Simulation summary

compound  case  theory  remark  transition-state enthalpy at 298 K (relative to the separated reactants, singlet path) [kJ/mol]
gas-phase reaction Si(CH3)2(N(CH3)2)2 + Si(NH2)(OSiH3)3 → Si(CH3)2(NH2)(N(CH3)2) + Si(OSiH3)3(N(CH3)2)  second reactant: a molecular model of an amino group on oxide; surface modeled: silicon oxynitride  PBE0-D3(BJ)//ωB97X-D3(BJ)  not checked against measurements; part of the path wasn't followed, so the barrier may be higher  88.1